Computed values

formula	symmetry	system	method	remark	result
titanium nitride	Fm-3m, No. 225	freestanding 2.99 nm (110) film, 20-layer slab at 300 K, current in the [1-10] direction	PBEsol on rescaled r2SCAN geometries	not checked against measurements	conductance per unit width in the ballistic limit 32.9 G₀/nm; ballistic conductance per unit area 0.858 ×10¹⁵ S/m²; Sharvin conductance per unit area relative to the bulk value 0.677; ratio of electrical conductivity to that of the bulk for a common constant relaxation time 0.484
amorphous In-Ga-O with In:Ga = 2:1	-	In atom (neighbours O at 2.12, 2.13, 2.17 and 2.26 Å; nearest metal In at 3.26 Å; 1.82 Å from the defect) with the most spin in its sphere at an O vacancy (charge +1; the missing O was bonded to 2 In and 1 Ga; nearest metals In at 1.8 Å, In at 2.1 Å, Ga at 2.6 Å, Ga at 3.2 Å and Ga at 3.4 Å)	LAK on r2SCAN geometries	not checked against measurements; a learned potential made the glass; the isotropic part lacks core polarization; this form is never the stable one in HSE06	isotropic part of the ¹¹⁵In hyperfine tensor 4243 MHz; principal ¹¹⁵In hyperfine coupling constant of least magnitude 4141 MHz; ¹¹⁵In A-tensor principal value (middle by absolute value) 4145 MHz; ¹¹⁵In hyperfine coupling tensor principal component (largest in magnitude) 4443 MHz
Cl-decorated O vacancy near the interface of amorphous HfO2 on amorphous In2O3	-	2.0 Å deep in a-HfO2, measured from interface 1	hybrid DFT (HSE06)	one site in one model; this method missed its lab check	isotropic O-17 hyperfine coupling constant of the atom with the largest spin density, charge state +2 -50.7 MHz
amorphous Ta2O5 with 4.7×10¹⁴ OH/cm²	-	tricarbonyl(trimethylenemethane)ruthenium adsorbed on a full inhibitor layer of (dimethylamino)trimethylsilane (bound by SiMe3(NMe2) + H* → SiC3H9* + C2H7N; 3.9 per nm²), 1.27 nm² surface unit cell	HSE06-D3(BJ)//r2SCAN+rVV10	not checked against measurements; one patch of a glass that a learned potential made; the slab has a lower form	adsorption energy of the intact molecule, negative when bound -0.57 eV
gas-phase reaction LaFCl2 → LaCl2 + F	-	-	PBE0-D3(BJ)	-	La-F bond length to the leaving ligand in the reactant 2.066 Å; Σ(Wiberg-Mayer bond orders) to the leaving ligand 0.93; k_rel (relaxed force constant) of the bond undergoing dissociation 272 N/m; q_Bader(leaving ligand) in the reactant -0.73 e; electronic dissociation energy to unrelaxed fragments 654 kJ/mol
otherwise clean GaN(11-20)	-	reaction H2O(g) + CH3* → OH* + CH4(g) (exchange with a surface group; the molecule's H atom bonds to the surface group's C atom, and the rest of the molecule stays on the surface) at a surface Ga atom, with H bonded to a neighboring N, cell area 1.14 nm²	HSE06-D3(BJ)//r2SCAN+rVV10	not checked against measurements	E_ads before reaction (negative = bound) -1.52 eV; E_rxn (non-interacting reactants to non-interacting products) -0.05 eV
Sr and Ge co-doped wurtzite GaN (25% and 25% of cation sites, respectively)	-	fully relaxed, single Ga24Sr12Ge12N48 SQS	r2SCAN+rVV10	not checked against measurements; the gap is narrow, which makes responses unsure	ε⊥^S (static, E ⊥ c) 12.69; static k value along c at fixed strain 13.87
gas-phase dissociative electron attachment e⁻ + WOCl4(NCMe) → WCl4(NCMe)⁻ + O	-	NCMe: acetonitrile	r2SCAN-D4//ωB97X-D3(BJ)	not checked against measurements	thermochemical threshold Eth(0 K) 4.28 eV
Ir	Fm-3m	(401) surface, unreconstructed, vicinal to (100)	DFT (PBEsol)	not checked against measurements	surface energy per unit area 3.49 J m-2
copper	Fm-3m, No. 225	freestanding 0.76 nm (110) film, thickness: 6 atomic layers, adsorbate: H (ordered, top side only), coverage: 5.5 atoms/nm²	DFT (r2SCAN)	-	adsorption height of H relative to the highest film atom 1.08 Å; d_min(H_ads–Cu) 1.63 Å
2H-WS2	P63/mmc	C on S's site next to a vacancy of W, 2H polytype, at the measured lattice, charge -2, atom: W with 1 C at 2.25 Å and 5 S at 2.37 to 2.49 Å, 2.2 Å from the defect	PBEsol ΔSCF on r2SCAN geometries	such values missed their lab check, which had only other elements	W 4f core-level binding energy shift from the defect-free crystal -0.92 eV
amorphous mixed oxide of indium, gallium and zinc in the atomic proportions 2:3:1	-	O atom (bonded to 1 In and 2 Ga; 3.84 Å from the defect) at interstitial H (charge +1; as a hydroxyl; nearest metals Ga at 2.4 Å, In at 2.4 Å, Zn at 2.5 Å, Ga at 2.6 Å and Ga at 2.9 Å)	DFT (r2SCAN)	such values missed their lab check; a learned potential made the glass	¹⁷O quadrupolar coupling constant C_Q 4.18 MHz; ηQ 0.66
vacancy-compensated Ca-doped ZrO2 (monoclinic, P21/c) with 3.12% Ca on cation sites and 1.56% vacancies on O sites	-	in-plane cell vectors of the polar phase's (001) plane scaled by -3% biaxial strain, own orientation of lowest energy, one special quasi-random Zr31CaO63 cell	DFT (r2SCAN)	not checked against measurements	smallest pseudocubic lattice constant 4.924 Å; intermediate pseudocubic lattice constant 5.129 Å; length of the longest pseudocubic cell edge 5.457 Å
Li3Pd	Fm-3m, No. 225	at the r2SCAN equilibrium geometry	r2SCAN + spin-orbit coupling + Boltzmann transport with a constant mean free path	not checked against measurements	transverse orbital magnetoresistance Δρ/ρ at Bλ = 100 T nm (averaged over three axes) 1.2 %; transverse orbital magnetoresistance Δρ/ρ at Bλ = 1000 T nm (averaged over three axes) 23 %; longitudinal orbital MR ratio [ρ(B) − ρ(0)]/ρ(0) at Bℓ = 100 T nm, three-axis mean 0.33 %; longitudinal orbital MR ratio [ρ(B) − ρ(0)]/ρ(0) at Bℓ = 1000 T nm, three-axis mean 5.0 %
In-doped wurtzite GaN with In on 16.7% of cation sites	-	(0001)-oriented film at -2% biaxial strain, single Ga40In8N48 special quasirandom structure	HSE06 on r2SCAN+rVV10 geometries	this method missed its lab check	calculated energy band gap (counting any defect levels) 2.68 eV
reaction MoF6(g) + 7 SiH3Cl(g) → MoSi2(s) + 3/2 SiF4(g) + 7/2 SiCl2(g) + 21/2 H2(g)	-	-	r2SCAN+rVV10//rev-vdW-DF2	this method missed its lab check, putting depositions too far uphill	electronic reaction energy ΔEr -2.77 eV; Gibbs free energy change at 200 °C for gaseous reactants and products each at 1 bar -7.29 eV; Gibbs free energy change at 300 °C for gaseous reactants and products each at 1 bar -8.12 eV; Gibbs free energy change at 400 °C for gaseous reactants and products each at 1 bar -8.97 eV
bare Ru(0001)	-	reaction Ru(EtCp)2 → C14H17Ru* + H* (by C-H scission; Ru(EtCp)2 = bis(ethylcyclopentadienyl)ruthenium) at a full inhibitor layer of isopropanol (bound by iPrOH → C3H7O* + ½ H2; 3.8 per nm²), 1.57 nm² cell	r2SCAN+rVV10	not checked against measurements; the inhibitors move aside, over an unknown barrier	ΔE_rxn (separated reactants → adsorbed products) -0.43 eV
model native oxide of W: a-WO3, 4.1 OH nm⁻²	-	reaction [C2H3O2]* + MoO2Cl2 → Cl* + [C2H3O2]MoO2Cl at a full inhibitor layer of acetic acid (bound by AcOH + OH* → C2H3O2* + H2O; 3.4 per nm²), less one molecule per cell,, 1.46 nm² surface unit cell	HSE06-D3(BJ)//r2SCAN+rVV10	not checked against measurements; from a constrained structure, not a true saddle; one patch of a glass that a learned potential made	apparent barrier (transition state vs. separated reactants) 1.26 eV; barrier height measured from the adsorbed state 2.27 eV
AlCl3 on α-cristobalite SiO2(101) with 4.9 Cl/nm²	-	0.61 intact molecules per nm²	r2SCAN+rVV10	-	slab deformation energy 0.12 eV; energy cost of distorting the adsorbate from its free geometry to its adsorbed geometry 0.17 eV; interaction energy (E_int) of the distorted fragments, adsorbate and surface -0.90 eV; nonlocal dispersion component of E_ads -0.29 eV; ZPE change on adsorption 0.02 eV; largest harmonic wavenumber of the adsorbed species 593 1/cm
CO2 adsorbed on Si(110), with one H on each top Si atom	-	coverage 0.80 per nm², intact	r2SCAN+rVV10	-	Bader net charge on the adsorbed molecule or its fragments -0.02 e; ΔE_vac on adsorption 0.00 eV
the gas-phase ion-pair formation e⁻ + YCl2(OiPr) → YCl(OiPr)⁺ + Cl⁻ + e⁻	-	-	B2GP-PLYP-D3(BJ)//ωB97X-D3(BJ)	not checked against measurements	thermochemical threshold Eth(0 K) 7.63 eV
Si_Pd in Pd(100) (site depth 3.9 Å)	-	-	BEEF-vdW on rescaled rev-vdW-DF2 geometries	the same calculation in rev-vdW-DF2 missed its lab check on pure metals	formation energy of substitutional Si on the Pd site (referenced to the elemental solids) -1.80 eV
amorphous mixed oxide of indium, gallium and zinc in the atomic proportions 1:4:1	-	Zn atom (bonded to 4 O; 3.64 Å from the defect) at interstitial H (charge +1; as a hydroxyl; nearest metals Ga at 2.4 Å, Ga at 2.6 Å, In at 2.6 Å, Ga at 2.8 Å and Ga at 2.9 Å)	LAK on r2SCAN geometries	such values missed their lab check; a learned potential made the glass; includes a lasting rearrangement of the glass	⁶⁷Zn NQCC (C_Q) 21.9 MHz
α-As2Te3	C2/m	interstitial Li, with the pure elements as reservoirs	rev-vdW-DF2 with HSE06 band edges	a lower state may be missing; not checked against measurements	formation energy ΔEf with the Fermi level at the center of the bandgap -1.14 eV; preferred defect charge q with the electron chemical potential at mid-gap 1 e
underdense amorphous InGaZnO4 of density 5.53 g/cm³	-	Ga atom (bonded to 5 O; 3.40 Å from the defect) at interstitial H (charge -1; as a hydroxyl; nearest metals Ga at 2.4 Å, Zn at 2.5 Å, Zn at 2.5 Å, Zn at 2.9 Å and Ga at 3.1 Å)	LAK on r2SCAN geometries	such values missed their lab check; a learned potential made the glass; it may ionize in a larger cell; metals trap two of the electrons, and in HSE06 such forms are almost never as stable as charge +1; includes a lasting rearrangement of the glass; the sign means little, as η is near 1	gallium-71 quadrupolar coupling C_Q -14.4 MHz
amorphous HfO2 with 6.7 OH per nm²	-	bis(ethylcyclopentadienyl)ruthenium adsorbed on a full inhibitor layer of acetylacetone (enol) (bound by Hacac + OH* → C5H7O2* + H2O; 3.3 per nm²), less one molecule per cell,, 1.19 nm² cell, gas at 10 Pa	transition-state theory on rev-vdW-DF2//r2SCAN+rVV10	not checked against measurements; crowded by its periodic images; one patch of a glass that a learned potential made; with estimated vibrations	log10 θ_mol,eq (fractional, non-reactive) at 250 °C -8.4
AlCl3 on the AlN(0001) surface with 3/4 ML NH2 and 1/4 ML NH3 on the top Al atoms	-	1.00 intact molecules per nm²	r2SCAN+rVV10	not checked against measurements; the slab has an unscreened polarization field; counts from the monomer, though the vapour can be largely dimers	ΔE_ads (negative means binding) -2.52 eV
[Sb(OH)3](aq) + C3H4O4(aq) = [Sb(C3H2O4)(OH)(H2O)](aq) + H2O	-	ligand, in any protonation state: malonate	DLPNO-CCSD(T)/CBS//B3LYP-D4 plus ωB97M-V/SMD solvation with no outer waters	not checked against measurements, and ωB97M-V/SMD's mean absolute error on binding constants is 8.1 log units	log K at 25 °C -0.7
amorphous mixed oxide of indium, gallium and zinc in the atomic proportions 4:2:3	-	O atom (bonded to 2 In and 2 Zn at 1.92 to 2.20 Å), sample 1, generated by quenching, no defect introduced	r2SCAN with semicore states	such values missed their lab check; a learned potential made the glass	¹⁷O quadrupolar coupling constant C_Q 2.89 MHz
gas-phase ion-pair formation e⁻ + AlHPh → AlH⁺ + Ph⁻ + e⁻	-	-	PBE0-D3(BJ)//ωB97X-D3(BJ)	not checked against measurements	thermochemical threshold Eth(0 K) 9.70 eV
an isolated pair of neutral Ga and As atoms	-	lowest electronic state found, relative to the separate atoms	scalar-relativistic CCSD(T)	not checked against measurements	interaction potential at an internuclear distance of 0.7 Å 530.2 eV; interaction potential at an internuclear distance of 0.8 Å 297.9 eV; interaction potential at an internuclear distance of 0.9 Å 171.5 eV; interaction potential at an internuclear distance of 1 Å 102.7 eV; interaction potential at an internuclear distance of 1.1 Å 63.45 eV; interaction potential at an internuclear distance of 1.2 Å 39.89 eV
freestanding (011)-oriented ZrO2 thin film 8 cation layers thick, cut from the ferroelectric orthorhombic Pca2_1 phase	-	polar along c, peroxide formed by adding 3 O to each face of the 38 Å² cell	r2SCAN+rVV10	not checked against measurements	average nearest-neighbour bond length in cation plane 1 starting from the polarisation's positive face 2.169 Å; average nearest-neighbour bond length in cation plane 2 starting from the polarisation's positive face 2.140 Å; average nearest-neighbour bond length in cation plane 3 starting from the polarisation's positive face 2.128 Å; average nearest-neighbour bond length in cation plane 4 starting from the polarisation's positive face 2.131 Å; average nearest-neighbour bond length in cation plane 5 starting from the polarisation's positive face 2.130 Å; average nearest-neighbour bond length in cation plane 6 starting from the polarisation's positive face 2.129 Å